DFT results

## WSeCl4 in P-1, #2
rVV10 results
lowest optical phonon at the zone centre (negative if imaginary): 39.70 cm⁻¹

## CaTaIr in P4/nmm, #129
PBEsol results
lowest optical phonon at the zone centre (negative if imaginary): 104.3 cm⁻¹
resistivity from phonons at 300 K (in the basal plane): 11.25 μΩ cm
resistivity from phonons at 300 K (along c): 65.60 μΩ cm
electron-phonon coupling constant λ: 0.211
electrons' mean free path at 300 K: 10.42 nm

## SiC in Imm2, #44, biaxial ε∥ = -1.5%, (001) plane
vdW-DF3-opt1 results
calculated band gap: 0.38 eV
observed: unstrained SiC (8H, P63mc): band gap 2.86 eV (indirect, exciton gap)

## SnB2ZrS3O3 in P1, #1
PBEsol results
lowest optical phonon at the zone centre (negative if imaginary): 55.90 cm⁻¹
mean electronic relative permittivity: 6.032
long-wavelength refractive index (mean over directions): 2.456

## Sn3SSe2 in C2/m, #12, in the Pb3SSe2 lattice
HISS+SOC results
remark: doubtful: so small a gap may close between the k-points
calculated band gap: 0.08 eV

## ZnCd2C3N6 in C2/m, #12, biaxial ε∥ = +1%, (010) plane
HSE06 results
calculated band gap: 3.46 eV

## RbAlPH in P63mc
TASK results
calculated smallest direct gap: 3.814 eV

## NiCu4 in I4/m, #87, biaxial ε∥ = -2.4%, (001) plane
r2SCAN results
lowest optical phonon at the zone centre (negative if imaginary): 176.0 cm⁻¹

## Sc5Co4Ni in P4/mmm, #123, under uniaxial strain of +2.4% in the [100] direction
PBEsol+DMFT results
largest lasting moment of a d shell in the paramagnet: 0.323 μB
largest instantaneous moment of a d shell: 1.444 μB
mass enhancement of the quasiparticles: 1.561

## CuZr2 in C2/m, at 7.5 GPa
optPBE-vdW results
density of states within about 0.2 eV of the Fermi level: 0.970 states/eV per atom

## Sc2SnSe4 in C2/m, #12
HSE06 results
energy of formation: -1.48 eV per atom

## Ag2Bi2O2SSe in P4mm, #99
SevenNet-0+D3(BJ) (machine-learned potential) results
shear modulus (Hill average): 27.82 GPa
Young's modulus (Hill average): 74.57 GPa
elastic constant C11: 126.4 GPa
elastic constant C12: 82.58 GPa
elastic constant C13: 54.11 GPa
elastic constant C33: 89.31 GPa

## Hf2TiC2 in R-3m, #166
PBEsol results
volume: 13.6 Å³ per atom

## SrZn2F6 in C2/m, #12, biaxial ε∥ = +1.2%, (001) plane
HSE06 results
calculated smallest direct gap: 7.214 eV

## ordered GeSe0.5Te0.5 in Pmm2, #25
PET-OMat-S (machine-learned potential) results
volume: 26.2 Å³ per atom

## SnHfV2S8 in P2/m, #10
rVV10 results
mean distance from the V site to its 6 nearest neighbours: 2.427 Å

## Cu4SiGeTe6 in Cm
TASK results
density of states within about 0.4 eV of the Fermi level: 0.162 states/eV per atom

## ordered Cd0.75Mg0.25S0.25Se0.75 in Pm, #6
HSE06 results
energy of formation: -0.92 eV per atom

## BaAg2HfSe3S in P1, #1
rev-vdW-DF2 results
energy of formation: -1.06 eV per atom

## NaCuC2 in P4/mmm, #123, biaxial ε∥ = -1%, (110) plane
PBEsol results
remark: doubtful
static permittivity: 7.1

## BaBeGeO4 in Cm, #8
r2SCAN results
energy of formation: -2.63 eV per atom

## LiNbO3-type MgTiO3 in R3c, #161
SCAN0 results
calculated smallest direct gap: 6.401 eV
observed: MgTiO3 (R-3): band gap 3.7 eV (298 K)

## ordered YHf0.75Zr0.25Bi in C2/m, #12
HISS results
density of states within about 0.4 eV of the Fermi level: 0.730 states/eV per atom

## TiGeSi in Cmmm, #65
MS0 results
energy of formation: -0.22 eV per atom

## Mo3PtS7Te in P3m1, #156
PBEsol+DMFT results
largest lasting moment of a d shell in the paramagnet: 0.053 μB
largest instantaneous moment of a d shell: 1.752 μB
mass enhancement of the quasiparticles: 1.010

## RuCuBi2O6 in R3, #146, P = 6 GPa
PBEsol+SOC results
remark: not the ground state
net moment: 0.21 μB per atom

## AsP in P-3m1, #164, P = 6 GPa
r²SCAN+D3(BJ) results
remark: without LO-TO splitting
top optical phonon: 439 cm⁻¹

## CdI2-type HfS2
B3LYP results
calculated smallest direct gap: 3.242 eV

## BiAlS3 in P21/m
MACE-MPA-0 (machine-learned potential) results
remark: without LO-TO splitting
top optical phonon: 398 cm⁻¹

## HgPb2I3Cl in Cm, #8
HSE06 results
remark: doubtful: it relaxed to a cell whose proportions differ from the given one's by over 8%
energy of formation: -0.76 eV per atom

## Ba3Sr3S2Se4 in Cm, #8
r2SCAN results
volume: 32.7 Å³ per atom

## Mg2MoWSe8 in C2
r²SCAN+rVV10 results
energy of formation: -0.55 eV per atom